Calculated properties

We ran r2SCAN+rVV10 on Bi4As2Se3 (P-3m1, no. 164) and found that its rigidity modulus is 28.1 GPa, its Young's modulus (Y) is 69.2 GPa, its Poisson ratio (ν) is 0.23, its mass per unit volume is 8.06 g/cm3, its hydrostatic bulk modulus is 39.9 GPa and its elastic anisotropy index Aᵁ is 1.4.

We ran r2SCAN+rVV10 on C10H8ClCuN2S (P-1, no. 2) and found that its rigidity modulus is 6.6 GPa, its Young's modulus (Y) is 17.3 GPa, its Poisson ratio (ν) is 0.31, its mass per unit volume is 1.91 g/cm3, its hydrostatic bulk modulus is 14.2 GPa and its elastic anisotropy index Aᵁ is 3.1.

When AcScWO6 (P-31c, no. 163) is calculated with r2SCAN meta-GGA, the tungsten 5d occupation number per atom is 3.0, the centre of gravity of the occupied W 5d states with respect to the top of the valence band is -4.03 eV, the oxygen 2p occupation number per atom is 4.9 and the centre of gravity of the occupied O 2p states with respect to the top of the valence band is -1.95 eV.

We ran r2SCAN meta-GGA on Sr5Mg19Si12 (P-62m, no. 189) and found that its plasma frequency ωp is 0.69 eV, its root-mean-square Fermi velocity is 2.73 ×10⁵ m/s, its ρλ is 311 ×10⁻¹⁶ Ω m², its lowest Drude plasma frequency is 0.51 eV, its largest intraband plasma frequency is 0.94 eV and its product of resistivity and electron mean free path along the most favourable axis is 164 ×10⁻¹⁶ Ω m².